Relaxed structures from a DFT study of the reaction Co(CH2CHCH2)(CO)3* → Co(CH2CHCH2)(CO)2* + CO* on Si-terminated CoSi2(111) precovered with 5.4 CH3 per nm²

They can include metastable forms and reference structures, such as a clean host or a free molecule. Learned potentials proposed many of the starting structures, and made any amorphous part.

A slab (C8Co48H24Si96), relaxed in rev-vdW-DF2 with the first 72 atoms held:
176
Lattice="13.1029 0 0 -6.5515 11.3475 0 0 0 27.5" pbc="T T F"
Si 4.368 0 6
Si 10.919 0 6
Si 1.092 1.891 6
Si 7.643 1.891 6
Si -2.184 3.783 6
Si 4.368 3.783 6
Si 1.092 5.674 6
Si 7.643 5.674 6
Si -2.184 7.565 6
Si 4.368 7.565 6
Si -5.46 9.456 6
Si 1.092 9.456 6
Co 2.184 0 6.772
Co 8.735 0 6.772
Co -1.092 1.891 6.772
Co 5.46 1.891 6.772
Co 2.184 3.783 6.772
Co 8.735 3.783 6.772
Co -1.092 5.674 6.772
Co 5.459 5.674 6.772
Co -4.368 7.565 6.772
Co 2.184 7.565 6.772
Co -1.092 9.456 6.772
Co 5.459 9.456 6.772
Si 0 0 7.544
Si 6.551 0 7.544
Si 3.276 1.891 7.544
Si 9.827 1.891 7.544
Si 0 3.783 7.544
Si 6.551 3.783 7.544
Si -3.276 5.674 7.544
Si 3.276 5.674 7.544
Si 0 7.565 7.544
Si 6.551 7.565 7.544
Si -3.276 9.456 7.544
Si 3.276 9.456 7.544
Si 2.184 0 9.088
Si 8.735 0 9.088
Si -1.092 1.891 9.088
Si 5.46 1.891 9.088
Si 2.184 3.783 9.088
Si 8.735 3.783 9.088
Si -1.092 5.674 9.088
Si 5.459 5.674 9.088
Si -4.368 7.565 9.088
Si 2.184 7.565 9.088
Si -1.092 9.456 9.088
Si 5.459 9.456 9.088
Co 0 0 9.861
Co 6.551 0 9.861
Co 3.276 1.891 9.861
Co 9.827 1.891 9.861
Co 0 3.783 9.861
Co 6.551 3.783 9.861
Co -3.276 5.674 9.861
Co 3.276 5.674 9.861
Co 0 7.565 9.861
Co 6.551 7.565 9.861
Co -3.276 9.456 9.861
Co 3.276 9.456 9.861
Si 4.368 0 10.633
Si 10.919 0 10.633
Si 1.092 1.891 10.633
Si 7.643 1.891 10.633
Si -2.184 3.783 10.633
Si 4.368 3.783 10.633
Si 1.092 5.674 10.633
Si 7.643 5.674 10.633
Si -2.184 7.565 10.633
Si 4.368 7.565 10.633
Si -5.46 9.456 10.633
Si 1.092 9.456 10.633
Si 13.09 0.017 12.14
Si 3.27 1.908 12.138
Si -0.005 3.797 12.134
Si -3.267 5.684 12.134
Si 3.291 5.676 12.137
Si -0.014 7.543 12.123
Si 6.574 7.571 12.136
Si -3.284 9.465 12.134
Si 6.559 0.009 12.151
Si 9.834 1.896 12.153
Si 6.579 3.777 12.153
Si 3.296 9.466 12.153
Co 1.097 9.445 12.892
Co 4.372 0.03 12.985
Co 1.086 1.925 13.022
Co 7.672 1.872 13.033
Co -2.177 3.815 13.037
Co 4.394 3.795 13.016
Co 1.11 5.695 12.999
Co 7.676 5.686 13.033
Co -2.176 7.595 13.006
Co 4.402 7.58 13.014
Co -5.457 9.487 13.026
Co 10.906 0.021 13.056
Si 2.178 0.023 13.529
Si 2.188 3.797 13.533
Si -1.081 5.698 13.545
Si 5.482 5.673 13.543
Si -4.359 7.584 13.547
Si 2.194 7.572 13.51
Si -1.081 9.47 13.503
Si -1.095 1.909 13.564
Si 5.465 1.888 13.56
Si 8.741 3.775 13.589
Si 5.469 9.464 13.56
Si 2.154 11.269 13.645
Si 0.746 8.852 15.176
Si 0.69 1.211 15.319
Si 7.275 1.214 15.251
Si 3.93 3.087 15.275
Si 10.553 3.155 15.301
Si 0.711 5.022 15.304
Si 7.271 5.013 15.29
Si 3.994 6.839 15.26
Si -2.555 6.931 15.309
Si 7.252 8.761 15.323
Si -2.612 10.691 15.253
Si 4.007 10.662 15.287
Co 1.757 3.091 15.609
Co 5.064 4.936 15.642
Co -1.478 5.025 15.634
Co 1.798 6.915 15.619
Co 8.355 6.872 15.628
Co -1.457 8.818 15.614
Co -4.792 10.648 15.605
Co 5.074 1.198 15.697
Co 11.595 1.212 15.673
Co 5.046 8.728 15.655
Co 8.347 3.093 15.752
Co 1.822 10.696 15.946
Si 9.473 1.261 16.55
Si 6.163 3.104 16.487
Si 2.895 8.752 16.502
Si -0.395 10.67 16.51
Si 2.852 1.191 16.626
Si -0.399 3.118 16.649
Si 2.866 4.978 16.613
Si -0.375 6.925 16.608
Si 6.161 6.85 16.632
Si -3.667 8.779 16.622
Si 6.151 10.648 16.638
Si 9.455 5.015 16.668
C 2.982 1.202 18.518
C -0.435 3.135 18.55
C 2.92 5.05 18.51
C 6.144 6.844 18.531
C -0.272 7.105 18.494
C -3.597 8.845 18.521
C 6.003 10.666 18.529
C 9.466 4.95 18.564
H 0.258 8.045 18.721
H 3.646 0.389 18.845
H 3.087 6.084 18.845
H -2.707 9.405 18.846
H 4.934 10.695 18.795
H 3.413 2.155 18.859
H -1.366 2.671 18.909
H 9.781 3.948 18.89
H -0.396 4.167 18.926
H 3.739 4.422 18.89
H 1.973 4.691 18.939
H 6.308 5.821 18.903
H 0.292 6.277 18.947
H 5.174 7.202 18.906
H 6.937 7.493 18.929
H -3.542 7.832 18.943
H -4.489 9.345 18.924
H -0.06 0.205 18.958
H 2 1.067 18.994
H 0.417 2.578 18.965
H 8.458 5.14 18.961
H -2.94 5.687 18.989
H -1.269 7.152 18.952
H 6.447 9.765 18.974
